Simulation summary

V3Co in Pm-3n; r2SCAN; bulk modulus 229 GPa
Ca3SbN in P6_3/mmc, #194; r²SCAN+rVV10; bulk modulus 55 GPa